First-principles data

DFT-r2SCAN predicts that double perovskite strontium copper tellurate has a magnetic moment of 0.1 μB/atom. DFT-PBEsol predicts that GaN (gallium nitride) (+1.5% strain along [11$\bar{2}$0], no Poisson relaxation) has a lowest optical phonon at the zone centre (negative if imaginary) of 136.5 cm⁻¹, a mean electronic relative permittivity of 5.984 and a long-wavelength refractive index (mean over directions) of 2.446. In the lab, unstrained GaN (P63mc) shows an electronic permittivity of 5.35. In the lab, unstrained GaN (wurtzite, P63mc) shows a refractive index of 2.5 (298 K, near band gap energy). vdW-DF-C09 predicts that HfSc$_{2}$BaO$_{6}$ (R32) (remark: doubtful) has a hole mass (harmonic mean over directions) of 0.968 m_e. DFT (LDA) predicts that YGe$_{2}$TaO$_{6}$ (Fm$\bar{3}$m) has a density of 6.203 g/cm³, a mean distance to the nearest neighbour of 2.158 Å, a lattice constant a of 8.180 Å and a mean distance from the Y site to its 6 nearest neighbours of 2.140 Å.